When neutral antisite Ga on the Sc sublattice (Ga(Sc)) in ScV2Ga4 (space group I4/mmm) (vs. pure elements, 28 atoms/cell) is calculated with PET-OMat-S (machine-learned potential), the formation enthalpy is 2.65 eV.
When a neutral Al vacancy (8-fold site) in Ni2AgAl3 (space group P4/mmm) (24-atom cell, from the pure elements) is calculated with LDA (remark: doubtful: it includes the strain energy of another functional's geometry), the formation enthalpy is 2.86 eV.
When a neutral Ga-on-As antisite (site 5 of 6) in Ga3Al2BAs6 (space group P3m1) (48-atom cell, from the pure elements) is calculated with optB88-vdW (remark: doubtful: it includes the strain energy of another functional's geometry), the formation enthalpy is 1.46 eV.
We ran LDA on a neutral Cd-on-Mg antisite in Mg2CdZn2O5 (space group R-3m) (40-atom cell, from the pure elements) (remark: doubtful: it includes the strain energy of another functional's geometry) and found that its formation enthalpy is 3.83 eV.